Within PBEsol, Fe incorporated on the Ti sublattice (Fe(Ti)) in SnTi3 [Pm-3m] (1 in 24) is found to have a density of states within about 0.4 eV of the Fermi level of 1.404 states/eV per atom, a spin polarisation near the Fermi level of -0.47 %, a net spin moment of the cell of 3.583 μB and a largest spin moment on one atom of 2.270 μB.
C incorporated on the N sublattice (C(N)) in BHf5N4 [I4/m] (1 in 12) was studied in r²SCAN (remark: doubtful), where its substitution energy equals 1.31 eV.